Q: What does MACE-MPA-0 (machine-learned potential) give for ZrCoH3 (zirconium cobalt hydride) in Cmcm ([001]–[010] shear strain: +2.25%)?
A: The energy relative to the unstrained cell is 0.877 meV/atom and the shear stress is 1.593 GPa.

Task: estimate the PW91 result for intermetallic Ru3Co2Al5 in P2/m (+1% [100] uniaxial strain).
Answer: density of states within about 0.2 eV of the Fermi level 0.621 states/eV per atom